First-principles data

With r2SCAN+D3(BJ)-ATM, we obtain for Ca2RuAgO6 (space group R3) a maximum atom-resolved spin moment of 1.248 Bohr magnetons.
With HSE06 hybrid DFT, we obtain for the (11-20) surface of CsCrTe2 (space group R-3m) (8.3 Å film) a maximum atom-resolved spin moment of 3.603 Bohr magnetons.
Calculations on MgNiO2 (space group Pmmm) with r2SCAN meta-GGA yield a maximum atom-resolved spin moment of 1.578 Bohr magnetons.
With HSE12s, we obtain for Cs2FeH4 (space group I4/mmm) a maximum atom-resolved spin moment of 3.452 Bohr magnetons.